First-principles data

bare Mo(110), surface Mo atom (bonded to H and 10 Mo, and to C of the adsorbate; 0.1 Å above the adsorbate-free surface's top heavy atom; one of 2 alike) beside the adsorbed product of the step Me* → CH2* + H* (earlier: Me is adsorbed alone), coverage 0.89 per nm²; r²SCAN on r²SCAN+rVV10 geometries (remark: the product may have lower forms); Bader charge of Mo (ground state): 0.35 e; Bader charge of Mo (with the core hole, counting its charge): -0.10 e